Calculated properties

Mg$_{4}$Pd$_{3}$Pt$_{5}$Zr$_{4}$ [Cm] by DFT-LDA (remark: doubtful: it includes the strain energy of another functional's geometry) → ΔE$_{mix}$ vs. P63/mmc MgZrPd$_{2}$ and P63/mmc MgZrPt$_{2}$ -14.86 meV per atom